| Crystal | Space group | Case | Functional | Remark | Result |
|---|---|---|---|---|---|
| TiSnSe2Te2 | C2/m | - | HSE06 hybrid DFT | - | density of states within about 0.2 eV of the Fermi level 0.317 states/eV per atom |
| trigonal Ti₃S₂Se₄ | P3̄m1 | - | rVV10 | - | density of states within about 0.2 eV of the Fermi level 0.317 states/eV per atom |
| La4AlGa3 | Cm | - | HSE06 hybrid DFT | - | density of states within about 0.2 eV of the Fermi level 0.612 states/eV per atom |
| cubic CuInSn | F4̄3m | - | HSE06 hybrid DFT | - | density of states within about 0.2 eV of the Fermi level 0.315 states/eV per atom; mean Fermi velocity 13.12 10⁵ m/s |
| rhombohedral V₃N₂ | R3̄c | same cell size and shape as Nb₃N₂ | DFT-LDA | - | density of states within about 0.2 eV of the Fermi level 0.973 states/eV per atom |
| tetragonal ZrHfZn | I4mm | - | r2SCAN meta-GGA | - | density of states within about 0.2 eV of the Fermi level 0.744 states/eV per atom; mean Fermi velocity 3.769 10⁵ m/s |
| orthorhombic La₂PtCu | Amm2 | -1.2% equibiaxial strain in (100) | LAK | - | density of states within about 0.2 eV of the Fermi level 0.872 states/eV per atom; mean Fermi velocity 3.929 10⁵ m/s |
| tetragonal CaRhAl₄Si₂ | P4/mmm | - | HSE06 hybrid DFT | - | density of states within about 0.2 eV of the Fermi level 0.135 states/eV per atom |
| LaZr3 | Cmmm | - | r2SCAN meta-GGA | - | density of states within about 0.2 eV of the Fermi level 1.344 states/eV per atom; mean Fermi velocity 3.732 10⁵ m/s; Drude plasma energy (mean over directions) 5.033 eV; resistivity times mean free path, ρλ (mean over directions) 8.708 10⁻¹⁶ Ω m² |
| C11b Zr₂Pd | - | shear strain of +4.5% between the [110] and [001] directions | OFR2 | - | density of states within about 0.2 eV of the Fermi level 0.667 states/eV per atom; mean Fermi velocity 4.321 10⁵ m/s; energy relative to the unstrained cell 8.063 meV/atom; shear stress 2.954 GPa |
| trigonal SrBi₂Se₆ | P3̄1m | - | PBEsol+D3 | - | density of states within about 0.2 eV of the Fermi level 0.518 states/eV per atom |
| orthorhombic ZnY₃N | Pmmm | - | HSE06 hybrid DFT | - | density of states within about 0.2 eV of the Fermi level 0.472 states/eV per atom; shear modulus (Hill average) 25.41 GPa; Young's modulus (Hill average) 67.53 GPa; Poisson's ratio (Hill average) 0.329; longitudinal speed of sound in a polycrystal 4.359 km/s; transverse speed of sound in a polycrystal 2.201 km/s |
| hexagonal HfZr₂VN₄ | P6̄m2 | - | DFT (PBEsol) | - | density of states within about 0.2 eV of the Fermi level 0.488 states/eV per atom; shear modulus (Hill average) 141.1 GPa; Young's modulus (Hill average) 361.4 GPa; elastic constant C11 489.4 GPa; elastic constant C12 158.3 GPa; elastic constant C13 157.2 GPa |
| tetragonal Cu₂CdPbTe₄ | I4̄2m | - | r2SCAN meta-GGA | - | density of states within about 0.2 eV of the Fermi level 0.213 states/eV per atom |
| cubic TiNb | Pm3̄m | - | DFT-LDA | - | density of states within about 0.2 eV of the Fermi level 1.832 states/eV per atom; mean Fermi velocity 4.062 10⁵ m/s |
| rhombohedral TaNb₂B₆ | R3̄m | - | HISS+SOC | - | density of states within about 0.2 eV of the Fermi level 0.274 states/eV per atom |
| orthorhombic AgCuO₂ | Pmna | - | HSE06 hybrid DFT | doubtful: the run may have ended in a false, metastable or unconverged electronic or spin state | density of states within about 0.2 eV of the Fermi level 0.298 states/eV per atom |
| tetragonal VPdNi₂Ge₂ | P4mm | - | MS-PBEl | - | density of states within about 0.2 eV of the Fermi level 0.785 states/eV per atom |
| hexagonal Ca₃AuAl₃Ge₂ | P6̄2m | - | SOGGA | - | density of states within about 0.2 eV of the Fermi level 0.195 states/eV per atom |
| hexagonal MnMoN₂ | P6₃/mmc | - | optB88-vdW+SOC | not the ground state | density of states within about 0.2 eV of the Fermi level 0.325 states/eV per atom; largest spin moment on one atom 4.112 μB; largest orbital moment on one atom, in size 0.005 μB |
| VP | I41md | on the lattice of WP | vdW-DF-cx | - | density of states within about 0.2 eV of the Fermi level 0.348 states/eV per atom; mean Fermi velocity 2.163 10⁵ m/s |
| tetragonal Ta₂Pt₃ | I4/mmm | - | r2SCAN+SOC | - | density of states within about 0.2 eV of the Fermi level 0.523 states/eV per atom |
| Pd2CuIn | P4/mmm | - | DFT (PBEsol) | - | density of states within about 0.2 eV of the Fermi level 0.233 states/eV per atom; mean Fermi velocity 6.581 10⁵ m/s; shear modulus (Hill average) 64.40 GPa; Young's modulus (Hill average) 170.7 GPa; elastic constant C11 223.1 GPa; elastic constant C12 126.1 GPa |
| hexagonal YNiP | P6₃/mmc | - | r2SCAN meta-GGA | - | density of states within about 0.2 eV of the Fermi level 0.482 states/eV per atom |